First-principles data

Ti2N in Pnnm, on the lattice of Zr2N; HISS; near-Fermi-level density of states (DOS, window half-width ≈ 0.2 eV) 0.412 states/eV per atom
Ga2Ta4CN in P-3m1, no. 164, on the lattice of Ta4Al2CN; vdW-DF3-opt1; near-Fermi-level density of states (DOS, window half-width ≈ 0.2 eV) 0.321 states/eV per atom
A7 Sb, +3% biaxial strain in the (10-10) plane, other dimensions held; r2SCAN+SOC; near-Fermi-level density of states (DOS, window half-width ≈ 0.2 eV) 0.067 states/eV per atom
AuBa2 in I4/mmm, no. 139; rev-vdW-DF2; near-Fermi-level density of states (DOS, window half-width ≈ 0.2 eV) 0.889 states/eV per atom; Fermi-surface average of v_F 4.173 10⁵ m/s
Hf3SSe4Te in P3m1, no. 156, -1% uniaxial strain along [11-20]; vdW-DF2; near-Fermi-level density of states (DOS, window half-width ≈ 0.2 eV) 0.183 states/eV per atom
InCuHf in Immm, no. 71; HSE06; near-Fermi-level density of states (DOS, window half-width ≈ 0.2 eV) 0.563 states/eV per atom
Fr2WOCl5 in I4mm; PBEsol (remark: doubtful: the average over energy may be far from the value at the Fermi level itself, and can even change the other way); near-Fermi-level density of states (DOS, window half-width ≈ 0.2 eV) 0.483 states/eV per atom
Nb3TaC2Sb2 in P3m1, no. 156; HSE12+SOC; near-Fermi-level density of states (DOS, window half-width ≈ 0.2 eV) 0.324 states/eV per atom
In2Te in R-3m, at 2 GPa; r²SCAN; near-Fermi-level density of states (DOS, window half-width ≈ 0.2 eV) 0.330 states/eV per atom
BaFeRhP2 in I-4m2; EV93; near-Fermi-level density of states (DOS, window half-width ≈ 0.2 eV) 0.370 states/eV per atom
PtCoB2 in Amm2, no. 38, on the lattice of CoNiB2; rMS-RPBEl; near-Fermi-level density of states (DOS, window half-width ≈ 0.2 eV) 0.337 states/eV per atom; Fermi-surface average of v_F 5.181 10⁵ m/s
CuRh2 in I4/mmm, no. 139, on the lattice of Au2Cu; HSE06; near-Fermi-level density of states (DOS, window half-width ≈ 0.2 eV) 0.776 states/eV per atom; Fermi-surface average of v_F 4.405 10⁵ m/s
CdSn3Te4 in P4/mmm; r2SCAN+SOC; near-Fermi-level density of states (DOS, window half-width ≈ 0.2 eV) 0.165 states/eV per atom
TiHfSi in I4/mmm, no. 139; optB88-vdW; near-Fermi-level density of states (DOS, window half-width ≈ 0.2 eV) 0.911 states/eV per atom
HfSTe in P-6m2, no. 187; rVV10; near-Fermi-level density of states (DOS, window half-width ≈ 0.2 eV) 0.463 states/eV per atom
CuNiLaSi in P-6m2, no. 187, on the lattice of SrNiCuSi; SCAN; near-Fermi-level density of states (DOS, window half-width ≈ 0.2 eV) 0.715 states/eV per atom
Al7Cu in C2/m, no. 12; AM05; near-Fermi-level density of states (DOS, window half-width ≈ 0.2 eV) 0.376 states/eV per atom
GaV in Cmcm, no. 63; PBEsol+SOC; near-Fermi-level density of states (DOS, window half-width ≈ 0.2 eV) 0.572 states/eV per atom
NbNiP2 in P63/mmc, no. 194, on the lattice of NiMoP2; HISS; near-Fermi-level density of states (DOS, window half-width ≈ 0.2 eV) 0.263 states/eV per atom
AlAuBaGe2 in I4mm, no. 107; WC; near-Fermi-level density of states (DOS, window half-width ≈ 0.2 eV) 0.351 states/eV per atom
Al7Nb in Fm-3m, no. 225; vdW-DF-C09; near-Fermi-level density of states (DOS, window half-width ≈ 0.2 eV) 0.599 states/eV per atom
GaAl4Ni in P4/mmm, no. 123, on the lattice of NiAl4Si; PBEsol; near-Fermi-level density of states (DOS, window half-width ≈ 0.2 eV) 0.249 states/eV per atom
ZnTi3N in P63/mmc, no. 194; HSE06; near-Fermi-level density of states (DOS, window half-width ≈ 0.2 eV) 0.259 states/eV per atom
Al2PtCo in Pmc21, no. 26; r²SCAN; near-Fermi-level density of states (DOS, window half-width ≈ 0.2 eV) 0.533 states/eV per atom